{"compound": "RuSi", "space_group": "Pm-3m", "system": "free-standing 1.44 nm thick (110) film, 7 atomic layers, 300 K, current along [1-10]", "method": "RPBE on rescaled r2SCAN geometries", "remark": "not checked against measurements", "conductance per unit width in the ballistic limit (Fermi energy shifted by -0.2 eV) [G₀/nm]": 11.0, "conductance per unit width in the ballistic limit (Fermi energy shifted by -0.1 eV) [G₀/nm]": 9.82, "conductance per unit width in the ballistic limit (Fermi energy shifted by +0.1 eV) [G₀/nm]": 8.14, "conductance per unit width in the ballistic limit (Fermi energy shifted by +0.2 eV) [G₀/nm]": 7.75}